We ran GGA-PBEsol on CoCu₂Ni [C2/m] and found that its net magnetic moment is 0.46 μB/atom.
We ran DFT-LDA on Co₂GaGe [Fm3̄m] and found that its net magnetic moment is 0.29 μB/atom.